First-principles data

We ran HSE06 on KIrTe2 [R-3m] and found that its calculated minimum vertical gap between the valence and conduction bands is 1.73 eV and its bandgap calculated with spin–orbit coupling (SOC) is 1.25 eV.
When a (101) slab of alpha-NF3 is calculated with r2SCAN+rVV10, the specific surface energy is 0.08 J m⁻².
When a (121) slab of Fe2Sr2O5 [Pbam] is calculated with r²SCAN, the specific surface energy is 1.12 J m⁻².
We ran r²SCAN on TiZrTe3 [R-3] and found that its volume per atom is 28.3 A^3/atom.